DFT results

[rev-vdW-DF2//r2SCAN+rVV10] amorphous Ta2O5 with 4.7 OH per nm², reaction [C2H3O2]H* + Ru(EtCp)2 → [C2H3O2]Ru(EtCp)* + EtCpH (Ru(EtCp)2 = bis(ethylcyclopentadienyl)ruthenium) at a full inhibitor layer of acetic acid (bound by AcOH + OH* → C2H3O2* + H2O; 3.9 per nm²), less one molecule per cell,, 1.27 nm² cell (remark: not checked against measurements; from a constrained structure, not a true saddle; one patch of a glass that a learned potential made; the slab has a lower form): transition-state energy referenced to the reactants at infinite separation = 1.02 eV, E_TS − E_IS, with the adsorbed state as initial state (IS) = 2.25 eV
[rev-vdW-DF2//r2SCAN+rVV10] bare Pt(111), reaction Hf(MeCp)2Me2 → Hf(MeCp)2Me* + Me* (Hf(MeCp)2Me2 = dimethylbis(methylcyclopentadienyl)hafnium), 1.07 nm² cell (remark: r2SCAN+rVV10 missed its lab check on barriers; its electronic state is in doubt): transition-state energy referenced to the reactants at infinite separation = -1.44 eV
[rev-vdW-DF2//r2SCAN+rVV10] (0001) surface of wurtzite CoO bearing 5.7 bridging OH groups per square nanometre, representing cobalt native oxide, reaction O-H* + HfCp(OMe)3 → O-Hf(OMe)3* + CpH (HfCp(OMe)3 = (cyclopentadienyl)trimethoxohafnium), 1.40 nm² supercell (remark: r2SCAN+rVV10 missed its lab check on barriers; other bonds change too; this method nearly closes the oxide's gap): transition-state energy referenced to the reactants at infinite separation = -1.13 eV
[rev-vdW-DF2//r2SCAN+rVV10] amorphous SiO2 with 4.1 OH/nm², reaction [C2H3O2]* + TiCl4 → Cl* + [C2H3O2]TiCl3 at a full inhibitor layer of acetic acid (bound by AcOH + OH* → C2H3O2* + H2O; 3.4 per nm²), 1.45 nm² supercell (remark: not checked against measurements; an unconfirmed saddle; one patch of a glass that a learned potential made; the slab has a lower form): transition-state energy referenced to the reactants at infinite separation = 0.65 eV, E_TS − E_IS, with the adsorbed state as initial state (IS) = 1.31 eV
[optB88-vdW//r2SCAN+rVV10] hydroxylated monoclinic ZrO2(-111) with 4.5 bridging OH nm⁻², reaction MoOCl4 → MoOCl3* + Cl*, 1.33 nm² supercell (remark: r2SCAN+rVV10 missed its lab check on barriers): transition-state energy referenced to the reactants at infinite separation = -1.46 eV
[rev-vdW-DF2 on r2SCAN+rVV10 geometries] Si22C22O33H66 supercell representing low-k OSG (SiCOH) with one terminal methyl per Si, reaction Si-O + NH3 → Si-NH2 + H-O of one molecule with one Si-O bond, one bond chosen as representative, 1.62 Å long, coordination 3 O + 1 C at the attacked Si and 2 Si at the leaving O, angle at that O 150° (remark: barely checked against measurements; the glass is a bond-switching model; probably about 0.2 eV too low, to judge by coupled cluster on molecules): energy of the transition state with respect to the separated reactants (free molecule and glass) = 1.40 eV, reaction barrier measured from the molecule's most stable state beside the bond = 1.53 eV
[r2SCAN+rVV10] bare TiN(100) surface, reaction Ru(EtCp)(dmpd) → Ru(dmpd)* + EtCp* (Ru(EtCp)(dmpd) = (2,4-dimethylpentadienyl)(ethylcyclopentadienyl)ruthenium) at a full inhibitor layer of butanethiol (bound by BuSH → C4H9S* + ½ H2; 5.6 per nm²), less one molecule per cell,, 1.78 nm² supercell (remark: not checked against measurements; from a constrained structure, not a true saddle; the reference layer relaxed to a lower form): transition-state energy referenced to the reactants at infinite separation = 6.01 eV, change in transition-state energy due to the inhibitor (inhibited − uninhibited, most favorable site on each) = 5.75 eV
[RPBE//r2SCAN+rVV10] monoclinic HfO2(-111) with hydroxyl coverages of 2.3 OH/nm² (terminal) and 2.3 OH/nm² (bridging), reaction O-H* + Ir(acac)3 → O-Ir(acac)2* + Hacac (first ligand exchange), 1.31 nm² surface cell (remark: r2SCAN+rVV10 missed its lab check on barriers; a structure isn't fully relaxed; crowded by its periodic images): apparent barrier referenced to separated reactants = 2.63 eV
[HSE06-D3(BJ)//r2SCAN+rVV10] amorphous Al2O3 with 7.2 OH/nm², reaction [C6H6N]* + HfCl4 → Cl* + [C6H6N]HfCl3 at a full inhibitor layer of aniline (bound by aniline + OH* → C6H6N* + H2O; 4.5 per nm²), 1.11 nm² supercell (remark: not checked against measurements; from a constrained structure, not a true saddle; one patch of a glass that a learned potential made; the constraint may raise the top; the slab has a lower form; the true top may be higher): transition-state energy referenced to the reactants at infinite separation = 1.71 eV, E_TS − E_IS, with the adsorbed state as initial state (IS) = 2.16 eV
[r2SCAN+rVV10] clean copper (111) surface, reaction [C6H6N]* + RuCp2 → C5H5* + [C6H6N]Ru(C5H5) (RuCp2 = bis(cyclopentadienyl)ruthenium) at a full inhibitor layer of aniline (bound by aniline → C6H6N* + ½ H2; 5.4 per nm²), 1.48 nm² supercell (remark: not checked against measurements; a higher saddle may lie on the way; a surface atom is drawn up, over an unknown barrier; an inhibitor lifts off the surface, over an unknown barrier; from a constrained structure, not a true saddle; includes a rearrangement of the surface; the products lie above the transition state; the top may be a constrained point on the way into the layer): transition-state energy referenced to the reactants at infinite separation = 3.36 eV
[r2SCAN+rVV10] a-SiCN:H with 39 at.% H (modeled as Si36N22C28H54), reaction Si-H + HBr → Si-Br + H2 of one molecule with one Si-H bond, cleavage of one typical 1.47 Å bond between the attacked Si (bonded to 1 H, 3 N) and H (bonded to 1 Si) (remark: barely checked against measurements; the glass is a bond-switching model; probably about 0.2 eV too low, to judge by coupled cluster on molecules): energy of the transition state with respect to the separated reactants (free molecule and glass) = 0.90 eV, reaction barrier measured from the molecule's most stable state beside the bond = 1.43 eV
[r2SCAN+rVV10] clean cobalt (0001) surface, reaction Ru(EtCp)2 → Ru(EtCp)* + EtCp* (Ru(EtCp)2 = bis(ethylcyclopentadienyl)ruthenium), 0.84 nm² supercell (remark: this method missed its lab check on barriers; a higher saddle may lie on the way; crowded by its periodic images): transition-state energy referenced to the reactants at infinite separation = -0.61 eV
[rev-vdW-DF2//r2SCAN+rVV10] bare W(110), reaction Mo(CO)6 → Mo(CO)5* + CO* at a full inhibitor layer of methanethiol (bound by MeSH → CH3S* + ½ H2; 8.1 per nm²), 1.48 nm² cell (remark: not checked against measurements; a higher saddle may lie on the way; other bonds change too; the inhibitors move aside, over an unknown barrier; the top may be a constrained point on the way into the layer): transition-state energy referenced to the reactants at infinite separation = 2.93 eV, change in transition-state energy due to the inhibitor (inhibited − uninhibited, most favorable site on each) = 7.77 eV
[optB88-vdW//r2SCAN+rVV10] NH2/NH-terminated amorphous Si3N4 (4.3 NH2/nm², 4.3 NH/nm²), reaction [C2F3O2]* + Ru(EtCp)2 → EtCp* + [C2F3O2]Ru(EtCp) (Ru(EtCp)2 = bis(ethylcyclopentadienyl)ruthenium) at a full inhibitor layer of CF3COOH (bound by CF3COOH + NH2* → C2O2F3* + NH3; 3.4 per nm²), less one molecule per cell,, 1.16 nm² supercell (remark: not checked against measurements; from a constrained structure, not a true saddle; its edge-sharing tetrahedra may be unusually reactive; one patch of a glass that a learned potential made; the slab has a lower form): transition-state energy referenced to the reactants at infinite separation = 3.77 eV, E_TS − E_IS, with the adsorbed state as initial state (IS) = 4.89 eV
[PBE0-D3(BJ) on r2SCAN+rVV10 geometries] porous OSG low-k dielectric (SiCOH) with Si:CH3 = 3:2 (represented by Si27C18O45H54), reaction Si-O + HCl → Si-Cl + H-O of one molecule with one Si-O bond, single site chosen for a low-energy transition state: bond length 1.63 Å, Si under attack with 3 O and 1 C neighbors, departing O with 2 Si neighbors and a bond angle of 144° (remark: barely checked against measurements; the glass is a bond-switching model; probably about 0.2 eV too low, to judge by coupled cluster on molecules): energy of the transition state with respect to the separated reactants (free molecule and glass) = 0.89 eV, reaction barrier measured from the molecule's most stable state beside the bond = 1.21 eV
[r2SCAN+rVV10] clean ruthenium (0001) surface, reaction RuO4 → RuO3* + O*, 1.01 nm² supercell (remark: this method missed its lab check on barriers; a higher saddle may lie on the way; other bonds change too; the path was followed in a higher electronic state): transition-state energy referenced to the reactants at infinite separation = -5.26 eV, largest step barrier relative to a minimum on the path = 0.00 eV
[r2SCAN+rVV10] AlN (amorphous), reaction Al-N + NH3 → Al-NH2 + H-N of one molecule with one Al-N bond, 2-bond average, typical sites (remark: barely checked against measurements; a learned potential made the glass; probably about 0.2 eV too low, to judge by coupled cluster on molecules; the search is unsure in glasses with a metal; many such bonds gave no path; the molecule may have easier ways to react; at some sites the attacked bond doesn't fully break; at some sites it includes a lasting rearrangement of the glass): energy of the transition state with respect to the separated reactants (free molecule and glass) = 3.57 eV
[PBE0-D3(BJ) on r2SCAN+rVV10 geometries] amorphous SiO_x (x = 1.75) in a supercell of composition Si40O70, reaction Si-O + H2O → Si-OH + H-O of one molecule with one Si-O bond, attack on Si bonded to 4 O, cleaving one typical 1.62 Å bond to O that bridges 2 Si at 127° (remark: barely checked against measurements; the glass is a bond-switching model; probably about 0.2 eV too low, to judge by coupled cluster on molecules): energy of the transition state with respect to the separated reactants (free molecule and glass) = 1.38 eV, reaction barrier measured from the molecule's most stable state beside the bond = 1.72 eV
[PBE0-D3(BJ) on r2SCAN+rVV10 geometries] GeO2 (amorphous), reaction Ge-O + H2O → Ge-OH + H-O of one molecule with one Ge-O bond, minimum from a search over such bonds (remark: barely checked against measurements; a learned potential made the glass; probably about 0.2 eV too low, to judge by coupled cluster on molecules): energy of the transition state with respect to the separated reactants (free molecule and glass) = 0.16 eV
[PBE0-D3(BJ) on r2SCAN+rVV10 geometries] Si2N2O (amorphous), reaction Si-N + H2O → Si-OH + H-N of one molecule with one Si-N bond, 3-bond average, typical sites (remark: barely checked against measurements; a learned potential made the glass; probably about 0.2 eV too low, to judge by coupled cluster on molecules; at some sites the attacked bond doesn't fully break): energy of the transition state with respect to the separated reactants (free molecule and glass) = 2.29 eV
[optB88-vdW//r2SCAN+rVV10] Cu native-oxide surrogate, Cu2O(100) with 5.6 bridging OH per square nanometer, reaction O-H* + Mo(C6H6)2 → O-Mo(C6H6)(C6H6·H)*, 1.43 nm² supercell (remark: r2SCAN+rVV10 missed its lab check on barriers; a lower path may exist; a structure isn't fully relaxed): transition-state energy referenced to the reactants at infinite separation = 0.60 eV
[HSE06-D3(BJ)//r2SCAN+rVV10] hydrogen-terminated 4H-SiC(0001) surface with one H bonded to each topmost Si, reaction Si-H* + Ru(EtCp)2 → Si-Ru(EtCp)* + EtCpH (Ru(EtCp)2 = bis(ethylcyclopentadienyl)ruthenium), 0.98 nm² supercell (remark: r2SCAN+rVV10 missed its lab check on barriers; a lower path may exist; on the hexagonally stacked one of this polytype's two terraces; the saddle covers only part of the step; the saddle may be that of another motion): transition-state energy referenced to the reactants at infinite separation = 2.70 eV
[optB88-vdW//r2SCAN+rVV10] clean molybdenum (110) surface, reaction MoCp2H2 → C10H11Mo* + H* (by C-H scission; MoCp2H2 = bis(cyclopentadienyl)dihydridomolybdenum) at a full inhibitor layer of acetylacetone (enol) (bound by Hacac → C5H7O2* + ½ H2; 3.3 per nm²), 1.54 nm² supercell (remark: not checked against measurements; a higher saddle may lie on the way): transition-state energy referenced to the reactants at infinite separation = 3.16 eV, E_TS − E_IS, with the adsorbed state as initial state (IS) = 3.90 eV, change in transition-state energy due to the inhibitor (inhibited − uninhibited, most favorable site on each) = 5.72 eV
[r2SCAN on r2SCAN+rVV10 geometries] a-SiCN:H with 21 at.% H (modeled as Si46N32C26H28), reaction Si-N + H2O → Si-OH + H-N of one molecule with one Si-N bond, cleavage of one 1.84 Å bond selected for a low-lying TS, attacked Si coordinated to 1 N and 3 C, departing N to 3 Si at 84° and 132° relative to the cleaved bond (remark: barely checked against measurements; the glass is a bond-switching model; this glass's gap and easiest reactions may be those of defects; probably about 0.2 eV too low, to judge by coupled cluster on molecules): energy of the transition state with respect to the separated reactants (free molecule and glass) = 0.21 eV, reaction barrier measured from the molecule's most stable state beside the bond = 0.45 eV